{"formula": "bare monoclinic ZrO2(-111)", "case": "C atom (bonded to 2 O and C, and to O of the surface) of intact adsorbed CF3COOH, coverage 0.75 per nm²", "xc": "r2SCAN+rVV10", "remark": "at best metastable, as a reacted form is lower; a bond of the surface opens", "C-O bond length (min) [angstrom]": 1.31, "length of the longest carbon–oxygen bond [angstrom]": 1.47, "d(C–C) [angstrom]": 1.55, "adsorbate–substrate bond distance d(C–O) [angstrom]": 1.40, "z − z(top heavy atom of the adsorbate-free surface) [angstrom]": 0.9}
{"formula": "hydroxylated monoclinic HfO2(001), with 7.6 bridging OH per nm²", "case": "C atom (bonded to 2 O and C) of intact adsorbed acetic acid, coverage 0.95 per nm²", "xc": "r2SCAN+rVV10", "remark": "at best metastable, as a reacted form is lower", "C-O bond length (min) [angstrom]": 1.24, "length of the longest carbon–oxygen bond [angstrom]": 1.30, "d(C–C) [angstrom]": 1.49, "z − z(top heavy atom of the adsorbate-free surface) [angstrom]": 2.0}